First-principles data

formula & symmetry & case & functional & remark & result \\
\hline
PtTeSe & - & two-dimensional (2D) nanosheet & PBEsol & doubtful & IP 4.87 eV \\
BaAlSi & P-6m2 & Sr substituting for Ba, 1 in 8 & r2SCAN & - & cell parameter a 4.296 Å; cell length c 5.162 Å; ⟨d⟩ from the doped site to its 12 NNs 3.547 Å; per-atom volume change ΔV/V0 -1.242 % \\
Zr3Mo3Bi2 & R32 & neutral C interstitial, 32-atom cell & PBE & - & N(E) within ~0.4 eV of EF 0.675 states/eV per atom \\
hexagonal Al3B3N3SbP2 & P-62m & - & LDA & doubtful: it includes the strain energy of another functional's geometry & alloy formation enthalpy from the P-6m2 parent compounds AlBNP and AlBNSb -48.67 meV per atom \\
tetragonal Pb3S2Se & I4/mmm & arsenic substitutional on sulfur, 1 in 10 & r2SCAN & - & calculated largest eigenvalue gap in the neighborhood of the Fermi level 0.567 eV; calculated highest occupied to lowest unoccupied eigenvalue gap 0.000 eV \\
orthorhombic PbSiGe2 & Pmn21 & (100) slab, 8.4 Å film & PBE & - & CBM depth below vacuum 4.40 eV \\
orthorhombic NaFeN & Cmc21 & neutral missing sodium atom, under -1% of biaxial strain in the (10-10) plane (on the ordered crystal's own axes), 24-atom cell, from the pure elements & PBE & - & defect formation enthalpy ΔHf 0.68 eV \\
HfSn & - & thin (11-20)-oriented layer, about 8 Å thick, with Be for the outermost Hf & LDA & - & work function 4.26 eV \\
GaAlAsSb & P3m1 & (11-20) surface, 4.2 Å film & LDA & doubtful: it includes the strain energy of another functional's geometry & γ_surf 0.54 J/m2 \\
WP & P-6m2 & neutral W interstitial, 36-atom cell & PBEsol & doubtful: the result may have an error that comes from the set-up or the analysis & maximum host-atom displacement Δr_max 2.031 Å \\
trigonal Sc5AlN6 & P31m & - & PBE & doubtful & εs 25.3 \\
cubic MnFeAuAl & F-43m & neutral gold on the manganese site, 32-atom cell, from the pure elements & PBEsol & - & defect formation enthalpy ΔHf 0.35 eV \\